HfZrC2 [P-6m2], (11-20) surface, 8.3 Å film
functional: PW91
work function: 2.91 eV

TaW, (010) film, about 12 Å thick ({110} on the underlying cubic axes), with Mo for the outermost Ta
functional: DFT-PBE
work function: 4.54 eV

Ta-Nb-Al compound TaNb$_2$Al$_9$ [Immm], (001) surface, film thickness 5.7 Å
functional: DFT-PBEsol
work function: 4.46 eV

La-Mg compound La$_3$Mg, (111) surface slab, approx. thickness 12 Å, Ag instead of the outermost La
functional: DFT-PBEsol
work function: 3.54 eV

Nb$_2$WCrN$_2$ (niobium tungsten chromium nitride) [P4mm], (110) surface, film thickness 4.3 Å
functional: DFT-PBE
remark: doubtful
work function: 3.84 eV

ordered GaTe$_{0.5}$Se$_{0.25}$S$_{0.25}$, $\mathrm{Ge_{Ga}}$ (next to 1 Ga, 1 S and 2 Te) in a sheet, x_Ge = 6.25%
functional: DFT (LDA)
work function: 4.09 eV

Ti-Hg-Sn compound Ti$_2$HgSn [Pmmm], (110) surface, film thickness 4.8 Å
functional: DFT-PBE
work function: 4.21 eV

Fe-Ni compound FeNi$_2$ [Pmmm], (110) surface, film thickness 6.0 Å
functional: DFT-PBEsol
work function: 5.07 eV

VP (vanadium phosphide), (10$\bar{1}$0) surface slab, film thickness ~8 Å
functional: DFT-PBEsol
work function: 4.83 eV

Ag2CuAl2 [Immm], (010) surface, 7.8 Å film
functional: DFT-PBEsol
work function: 4.18 eV

Ag-Cu-Sn compound Ag$_3$CuSn$_2$ [Immm], (010) surface, film thickness 4.2 Å
functional: DFT-r2SCAN
work function: 4.08 eV

Nb3WSi8 [Immm], (010) surface, 8.1 Å film
functional: DFT-PBE
work function: 4.22 eV

(001)-oriented Ag surface [Fm$\bar{3}$m], film thickness 6.1 Å
functional: DFT-PBEsol
work function: 4.41 eV
experiment: work function 4.64 eV (fcc, single crystal, (001) face)

Au-Cu compound AuCu$_4$ [R$\bar{3}$m], (10$\bar{1}$1) surface, film thickness 4.6 Å
functional: vdW-DF-C09
work function: 4.72 eV

GeSb2Se4 [R3m], sheet, 1 layer
functional: LDA+SOC
remark: doubtful
work function: 5.11 eV

Ni-Mg compound NiMg [Pm$\bar{3}$m], (110) surface, film thickness 12.8 Å
functional: DFT (LDA)
work function: 3.82 eV